In experiments on bulk CuAl (body-centered orthorhombic), the band gap is 0 eV (metallic, no gap). We ran r2SCAN on CuAl (11-20) in P-6m2 (8.3 Å thick layer) and found that its calculated band gap E_g is 0.00 eV.